Simulation summary

Ta2Zn3Al14Si [P4/mmm] was studied in r2SCAN, from the optical spectrum, where its ωp,intra equals 6.13 eV.